Calculated properties

the gas-phase dissociation AlCl2(hfac) → AlCl2 + hfac, hfac: hexafluoroacetylacetonato | ωB97M-V//ωB97X-D3(BJ) (remark: not checked against measurements) | energy required to break the bond at T = 0 K 5.95 eV
amorphous-phase InGaZnO₄, Zn atom (bonded to 6 O at 2.03 to 2.38 Å), quenched structure 7, no defects | r2SCAN (remark: such values missed their lab check; a learned potential made the glass) | ⁶⁷Zn NQCC (C_Q) 21.2 MHz | EFG tensor asymmetry 0.77
gas-phase oxidative-addition pathway from IrH(CO)₃ + NH₃ to IrH₂(NH₂)(CO)₃ | transition-state theory with Eckart tunneling on r2SCAN-D4//ωB97X-D3(BJ) (remark: the same calculation in ωB97M-V missed its lab check on rates; may be far slower at low pressure) | log₁₀ of the second-order rate constant (cm³ molecule⁻¹ s⁻¹) in the infinite-pressure limit at 100 °C -29.0 | log₁₀ of the second-order rate constant (cm³ molecule⁻¹ s⁻¹) in the infinite-pressure limit at 200 °C -25.8 | log₁₀ of the second-order rate constant (cm³ molecule⁻¹ s⁻¹) in the infinite-pressure limit at 300 °C -23.6 | log₁₀ of the second-order rate constant (cm³ molecule⁻¹ s⁻¹) in the infinite-pressure limit at 400 °C -22.0
NiCl₂(10-14), reaction Ni(CO)* + CO(g) → Ni(CO)2* at a top Ni atom (originally bonded to 5 Cl), in-plane supercell area: 1.44 nm2 | r2SCAN+rVV10 (remark: not checked against measurements) | reaction energy ΔE for taking up the ligand 0.12 eV
gaseous SiH2I⁻, singlet, anion of: iodosilyl radical | ωB97X-D3(BJ) | ZPE 0.406 eV
SiO2 on Si0.5Ge0.5(001) strained to Si, Si dangling bond (backed by two Si and one Ge, a model of the Pb1 centre) near the interface, 1.0 Å into the Si0.5Ge0.5 from interface 1, total charge +1, reaction: Si-H + H on an anion → bare Si + H2 | r2SCAN (remark: one path at one site in one model; the reactants have a lower arrangement; the products have a lower arrangement; a lower spin state wasn't relaxed; the same calculation in HSE06 missed its lab check) | energy of the final state relative to the initial state -0.20 eV
gaseous YMe3⁻, doublet, anion of: trimethylyttrium | ωB97X-D3(BJ) | r(Y-C) (center to ligand) 2.394 Å | θ_C-Y-C 106 °
Pd (space group Fm-3m, cubic), C at a vacancy trap site | PBEsol on rescaled r2SCAN geometries (remark: not checked against measurements; run without spin, though r2SCAN would give the crystal moments; a site further from the vacancy may bind it more) | log₁₀ c_v for 50% C trapping at 100 °C (c_v in vacancies per host atom) -0.9 | log₁₀ c_v for 50% C trapping at 400 °C (c_v in vacancies per host atom) -0.8 | log₁₀ c_v for 50% C trapping at 800 °C (c_v in vacancies per host atom) -0.8
zinc-blende AlP, substitutional Cu impurity at the Al site, 1×10²⁰ cm⁻³ of defects in the -2 charge state, neglecting phonon-carrier scattering | PBEsol (partly with r2SCAN force constants) + T-matrix and Boltzmann transport (remark: the same calculation in r2SCAN missed its lab check on dopants that give free carriers; the defect's scattering is probably a little low) | mean phonon-defect scattering rate at 1 THz (force-constant perturbation only) 0.035 ns⁻¹ | mean phonon-defect scattering rate at 1.5 THz (force-constant perturbation only) 0.19 ns⁻¹ | mean phonon-defect scattering rate at 2 THz (force-constant perturbation only) 0.75 ns⁻¹ | mean phonon-defect scattering rate at 3 THz (force-constant perturbation only) 11 ns⁻¹ | mean phonon-defect scattering rate at 4 THz (force-constant perturbation only) 54 ns⁻¹ | mean phonon-defect scattering rate at 6 THz (force-constant perturbation only) 49 ns⁻¹
ordered Hf₀.₅Zr₀.₅O₂ (space group Pc, monoclinic), C-Al pair (C_O–Al_Hf), polar orthorhombic phase, Hf and Zr in alternate (001) planes, charge +3, on the O site with 2 Hf at 2.04 to 2.13 Å and 1 Zr at 2.17 Å, atom: Al with 4 O at 1.80 to 1.93 Å, 1 C at 1.96 Å, 1 Hf at 2.89 Å and 1 Zr at 2.91 Å, part of the defect | HSE06 ΔSCF on r2SCAN geometries (remark: such values missed their lab check, which had only other elements) | Al 2p XPS chemical shift vs. Al on the Hf site (q = -1) -0.38 eV
a-In-Zn-O (cation ratio In:Zn = 1:3), Zn atom (bonded to 4 O; 2.79 Å from the defect) at interstitial H (charge -1; as H on metal; nearest metals Zn at 1.6 Å, Zn at 1.7 Å, Zn at 2.6 Å, Zn at 2.6 Å and Zn at 2.8 Å) | r2SCAN (remark: such values missed their lab check; a learned potential made the glass; usually not the lowest form at this charge; includes a lasting rearrangement of the glass) | ⁶⁷Zn NQCC (C_Q) 19.1 MHz | EFG tensor asymmetry 0.27
amorphous oxide with a metal composition of In:Ga:Zn = 2:1:1, In atom (bonded to 6 O; 3.81 Å from the defect) at an O vacancy (charge 0; the missing O was bonded to 4 In; nearest metals In at 1.9 Å, In at 2.2 Å, In at 2.6 Å, In at 2.7 Å and Zn at 3.2 Å) | r2SCAN (remark: not checked against measurements; a learned potential made the glass; with the core hole its sign may differ) | initial-state chemical shift of the In 1s binding energy from its mean in the defect-free film -0.02 eV | initial-state In 1s core-level binding energy shift relative to the same atom in the defect-free structure -0.02 eV
gaseous NbBr, name: niobium monobromide | binary-encounter-Bethe (BEB) theory on Hartree-Fock orbitals with an ωB97M-V threshold (remark: not checked against measurements; Hartree-Fock's electronic state may differ from DFT's) | ionization rate constant K_iz for Maxwellian electrons at T_e = 2 eV 9.7e-16 m³/s | ionization rate constant K_iz for Maxwellian electrons at T_e = 3 eV 5.5e-15 m³/s | ionization rate constant K_iz for Maxwellian electrons at T_e = 5 eV 2.6e-14 m³/s | ionization rate constant K_iz for Maxwellian electrons at T_e = 10 eV 9.9e-14 m³/s
gas-phase electron–RuO₂I₂ collision process yielding the RuO₂I⁺ fragment ion, a neutral I atom and 2 free electrons | CCSD(T)//ωB97X-D3(BJ) (remark: not checked against measurements; some of this molecule's thresholds have a large triples correction; includes a large, rough spin-orbit shift; a ground state's spin is unsure) | thermodynamic threshold energy at 0 K 11.30 eV
the reaction CH2C* → CH2* + C* on Si/Ti-terminated C54-TiSi2(131) (axes a < b < c) | RPBE//rev-vdW-DF2 | activation energy (E_a) relative to the adsorbed reactant state 1.76 eV
CH₃CCH on the (10-11) surface of ruthenium | r2SCAN+rVV10//rev-vdW-DF2 (remark: the same calculation in rev-vdW-DF2 missed its lab check) | adsorption energy, with more negative values meaning stronger binding -3.63 eV | formation energy relative to CH₄(g) and H₂(g) 1.68 eV